Pd_3 on NH-terminated TiN(111), NH filling every site of the next N layer, most stable 3D or vertical isomer; r2SCAN+rVV10 (remark: an idealized termination); minimum intra-cluster Pd-Pd bond length 2.51 Å; shortest interatomic distance to H in the surface 2.11 Å; Bader net charge on the supported cluster (positive = electron-deficient) -0.29 e; cluster-projected net spin moment, Hirshfeld scheme 1.0 Bohr magnetons; cluster–support adhesion energy, E_adh (gas-phase cluster fixed in the adsorbed geometry as reference, positive for binding) 2.23 eV
aqueous-phase silicon–nitrogen bond hydrolysis assisted by NH3 in silicon nitride modeled as the Si(NH2)3-NH2 cluster, 3 additional explicit water molecules, 1 M etchant, associative pathway, not the lowest path found; PBE0-D3(BJ)/SMD//B3LYP-D4 (remark: this method missed its lab check; ωB97M-V's Si-N barriers are far below those from measured etch rates); Gibbs energy of activation at 25 °C taken as the largest increase from the reactants or any preceding minimum 57.8 kJ mol⁻¹
amorphous Si3N4, surface groups: 4.3 NH2/nm² + 4.3 NH/nm², tricarbonyl(2,3-dimethylbutadiene)ruthenium adsorbed on a full inhibitor layer of butanal (bound by butanal → C4H8O*; 0.9 per nm²), in-plane cell area 1.16 nm²; transition-state theory on HSE06-D3(BJ)//r2SCAN+rVV10 (remark: not checked against measurements; one patch of a glass that a learned potential made; the slab has a lower form; with estimated vibrations); Arrhenius desorption activation energy of the intact molecule at 250 °C 0.75 eV; log10(k_des/s⁻¹) for molecular desorption at 150 °C 9.4; log10(k_des/s⁻¹) for molecular desorption at 250 °C 11.2; log10(k_des/s⁻¹) for molecular desorption at 350 °C 12.3
adsorbate-free W(110), Cl atom (in ClSi; bonded to Si) of the adsorbed product of the step SiH2Cl2 → SiH2Cl* + Cl*, adsorbate coverage of 0.88 per nm²; PBEsol ΔSCF on r2SCAN+rVV10 geometries (remark: its lab check passed, but had no case like this; the product may have lower forms); Fermi-referenced Cl 2p3/2 XPS binding energy calibrated to a single measured peak 199.41 eV
unsupported (210) thin film of brookite-phase TiO2 with 6 cation layers, bare slab, Miller indices for a 9.2 × 5.4 × 5.1 Å cell; r2SCAN+rVV10 (remark: not checked against measurements); interlayer spacing between cation layers 1 and 2 (numbered from the surface, averaged over both faces) 3.500 Å; interlayer spacing between cation layers 2 and 3 (numbered from the surface, averaged over both faces) 3.487 Å; interlayer spacing between cation layers 3 and 4 (numbered from the surface, averaged over both faces) 3.488 Å
initially unpassivated, dimerized silicon (100) in the buckled p(2×2) structure, after adsorbing 3.4 hydrogen atoms per nm², removal of one surface atom as SiH4(g), 1.18 nm² slab cell; r2SCAN+rVV10 (remark: not checked against measurements; an upper bound); energy of removal at the most favourable site found, using surface ligands where any are needed 5.82 eV
GaN(10-10) (clean surface), surface Ga atom (bonded to 3 N, and to C of the adsorbate; 0.2 Å above the adsorbate-free surface's top heavy atom) beside reacted InMe3 (split into CH3In (on Ga and N), CH3 (on N) and CH3 (on Ga)), adsorbate coverage of 1.01 per nm²; PBEsol ΔSCF on r2SCAN+rVV10 geometries (remark: its lab check passed, but had no case like this; other products may be lower); ΔEB(Ga 2p3/2) relative to the substrate line -0.50 eV
reaction 13 Al(CH3CH(CH2)CH3)3(g) + 3 TiF4(g) → Ti3Al(s) + 12 Al(CH3CH(CH2)CH3)2F(g) + 15/2 CH3CH(CH3)CH3(g) + 15/2 CH3C(CH2)CH3(g); RPBE//rev-vdW-DF2 (remark: this method missed its lab check, putting depositions too far uphill); ΔE_elec of reaction -3.70 eV; thermodynamic driving force as ΔG of reaction at 200 °C, each gas at 1 bar -12.85 eV; thermodynamic driving force as ΔG of reaction at 300 °C, each gas at 1 bar -14.69 eV; thermodynamic driving force as ΔG of reaction at 400 °C, each gas at 1 bar -16.49 eV
reaction 2 NH2* → NH3* + NH* on N-terminated ε-TaN(10-11); optB88-vdW//rev-vdW-DF2 (remark: the same calculation in rev-vdW-DF2 missed its lab check); transition-state energy relative to the separately adsorbed reactants 1.38 eV
hydroxylated α-Al2O3(0001) surface with 15.3 bridging OH groups per nm², Hf atom (bonded to 4 O, and to O of the surface) of intact adsorbed Hf(OEt)4, adsorbate coverage of 0.73 per nm²; r2SCAN ΔSCF on r2SCAN+rVV10 geometries (remark: not checked against measurements; less sure for a transition metal in a compound); core-level Hf 4f7/2 binding-energy shift (relative to Hf bonded to 4 O in gaseous Hf(OEt)4) -0.49 eV; initial-state part of the Hf 4f7/2 shift (relative to Hf bonded to 4 O in gaseous Hf(OEt)4) 0.35 eV; final-state (screening) part of the Hf 4f7/2 shift (relative to Hf bonded to 4 O in gaseous Hf(OEt)4) -0.84 eV
aqueous half-reaction [MoF5(OH)]⁻ + e⁻ ⇌ [MoF5(OH)]²⁻; ωB97M-V/C-PCM//B3LYP-D4 with no outer waters and a literature proton hydration energy (remark: the same calculation in ωB97M-V/SMD missed its lab check); standard potential E° vs. SHE 0.32 V
amorphous indium gallium oxide with an atomic In:Ga ratio of 3:1, In atom (bonded to 6 O; to 5 O without the defect; 3.68 Å from the defect) at interstitial H (charge -1; as H on metal; nearest metals In at 1.8 Å, In at 1.9 Å, Ga at 2.8 Å, Ga at 3.2 Å and In at 3.5 Å); DFT-r2SCAN (remark: such values missed their lab check, which had only other elements; a learned potential made the glass; usually not the lowest form at this charge); C_Q(¹¹⁵In) 249 MHz; quadrupolar asymmetry 0.71
bare Cu(111), ordered monolayer of the alkyne C12H5F17 (R-C≡CH → RCC* + ½ H2, R = 1H,1H,2H,2H-perfluorodecyl), 2.6 molecules per nm², 1 per cell; rev-vdW-DF2 (remark: not checked against measurements); monolayer formation energy per molecule from the uncoated substrate and the vapor (negative values favorable) -1.26 eV; energy change per unit area on reaction of the gas with the uncoated surface (negative if energy is released) -3.3 eV/nm²; bare-substrate work function 5.08 eV
gaseous GaMe2(NC4H8), name: dimethyl(pyrrolidino)gallium; binary-encounter-Bethe (BEB) theory on Hartree-Fock orbitals with an ωB97M-V threshold (remark: not checked against measurements); total electron impact ionisation cross-section at 8 eV 0.0401 Å²; total electron impact ionisation cross-section at 10 eV 0.449 Å²; total electron impact ionisation cross-section at 12 eV 1.04 Å²; total electron impact ionisation cross-section at 15 eV 2.83 Å²; total electron impact ionisation cross-section at 20 eV 7.44 Å²; total electron impact ionisation cross-section at 30 eV 14.1 Å²
AlEt3 adsorbed on bare Pt(111), molecular adsorption, coverage 0.94 nm⁻²; r2SCAN+rVV10 (remark: at best metastable, as a reacted form is lower in r2SCAN+rVV10); length of the shortest adsorbate-to-surface Al-Pt bond 2.59 Å; largest-magnitude change in Al-C bond length on adsorption (signed) 0.039 Å; largest-magnitude change in C-H bond length on adsorption (signed) 0.033 Å; largest change in C–C bond distance upon adsorption -0.017 Å
binding of C10H8N2 to [Ru(H2O)6]³⁺ in water to give [Ru(C10H8N2)(H2O)4]³⁺ and 2 H2O, ligand, in any protonation state: 2,2′-bipyridine; r2SCAN-D4/SMD//B3LYP-D4 with no outer waters (remark: the same calculation in ωB97M-V/SMD missed its lab check; the method's mean absolute error on like measurements is 8.8 log units); binding constant expressed as log10 K at 25 °C 29.7
gas-phase dissociative ionization e⁻ + Zr(allyl)Cl3 → Zr(allyl)Cl2 + Cl⁺ + 2 e⁻; r2SCAN-D4//ωB97X-D3(BJ) (remark: not checked against measurements); reaction threshold energy from thermochemistry at 0 K 17.45 eV
GaInZnO4 (#160), gallium-site chromium, using elemental reference phases for the atomic chemical potentials; r2SCAN with HSE06 band edges (remark: not checked against measurements); formation energy with the Fermi level at midgap -0.31 eV; equilibrium charge state for a mid-gap Fermi level 1 e
an isolated pair of neutral Ca and Pb atoms, lowest electronic state found, head-on collision, by centre-of-mass energy; scalar-relativistic ωB97M-V (remark: not checked against measurements); minimum interatomic separation R_min in a collision at 300 eV 0.895 Å; minimum interatomic separation R_min in a collision at 1000 eV 0.646 Å; minimum interatomic separation R_min in a collision at 3000 eV 0.4542 Å
monoclinic HfO2 (P21/c), Si on Hf's site next to interstitial O, charge -2, at a 3-fold site of O, C1 symmetry, local vibrational mode: the 2nd highest of 3; HSE06 at r2SCAN's lattice (remark: its lab check passed, but had no case like this); harmonic vibrational frequency 909 cm^-1
rutile SnO2 (#136), tin-site gallium, charge 0, spin 1/2, about C2v symmetry, nucleus: Ga with 6 O at 1.90 to 2.20 Å, part of the defect, 2.2 Å from the atom with the most spin; PBEsol on HSE06 geometries (remark: the isotropic part lacks core polarization); ⁶⁹Ga isotropic hyperfine coupling -34.4 MHz; ⁶⁹Ga anisotropic hyperfine parameter b (A∥ = a + 2b) 0.22 MHz
Heusler PbPd2Y (#225), after r2SCAN structural relaxation; LAK + Boltzmann transport with a constant mean free path (remark: not checked against measurements; the lattice has imaginary phonons at 295 K in one or more functionals); Δρ⊥/ρ0 (orbital, averaged over three axes, Bλ = 100 T·nm) 1.7 %; Δρ⊥/ρ0 (orbital, averaged over three axes, Bλ = 1000 T·nm) 42 %; relative resistivity change from orbital motion in a longitudinal magnetic field, averaged over three axes at Bℓ = 100 T nm 1.4 %; relative resistivity change from orbital motion in a longitudinal magnetic field, averaged over three axes at Bℓ = 1000 T nm 29 %
free-standing monolayer 1T-HfS2 with one S vacancy in the upper face, in a periodic sheet of 47 atoms; r2SCAN+rVV10; theoretical gap between the filled and empty levels at Γ 0.17 eV
amorphous indium gallium oxide with an atomic In:Ga ratio of 1:1, O atom (bonded to 4 In; 2.75 Å from the defect) at interstitial H (charge -1; as a hydroxyl; nearest metals Ga at 2.5 Å, In at 2.6 Å, In at 2.8 Å, In at 2.9 Å and In at 3.0 Å); DFT-r2SCAN (remark: such values missed their lab check; a learned potential made the glass; metals trap two of the electrons, and in HSE06 such forms are almost never as stable as charge +1; includes a lasting rearrangement of the glass); C_Q(¹⁷O) -1.69 MHz; quadrupolar asymmetry 0.80